Computed values

We ran DFT-HSE06 on the Be_Ga defect in CuAu-I ordered In₀.₅Ga₀.₅As (alloy with ordered site occupancy) and found that its net spin moment (charge -1) is 0 μB.

When the (100) surface plane of BeCd₄S₅ [No. 82] (terminated by Cd over S) is calculated with DFT-r2SCAN, the filled surface states above valence top is 0.22 eV and the tensile surface stress averaged over directions is 0.4 N/m.

We ran DFT-HSE06 on a Coᵢ-Ga_Si pair in diamond cubic Si [No. 227] (remark: shallow levels aren't counted) and found that its only stable charge is 0 e.

We ran r2SCAN with HSE06 band edges on the Clᵢ defect in NdOCl [No. 129] (remark: 4f levels left out) and found that its transition level above valence band (+1/-1) is 1.59 eV and its transition level below conduction band (+1/-1) is 4.48 eV.

We ran r2SCAN+rVV10 with HSE06 band edges on the F_O defect in TeOF₂ [No. 4] (at (0.2, 0.54, 0.94), Wyckoff 2a) (remark: further charges may be stable) and found that its transition level above valence band (+1/-1) is 3.53 eV and its transition level below conduction band (+1/-1) is 2.16 eV.

When the V_Ge defect in Ca₃Ge₂P₄ [No. 14] (4e position (0.21, 0.63, 0.03), grown under conditions most conducive to this defect) is calculated with r2SCAN with HSE06 band edges, the formation energy with Fermi level in mid gap is 1.50 eV.

We ran DFT-r2SCAN on the (001) surface plane of Al₂Mg [No. 141] (terminated by MgAl over 2 Al) and found that its outer atoms move out from slab middle (Al) is -0.14 Å and its outer atoms move out from slab middle (Mg) is 0.19 Å.

We ran r2SCAN with HSE06 band edges on the La_Ca defect in dmitryivanovite (Al₂CaO₄) (4e position (0.0, 0.21, 0.13), grown under conditions most conducive to this defect) (remark: further charges may be stable) and found that its formation energy with Fermi level in mid gap is -1.16 eV.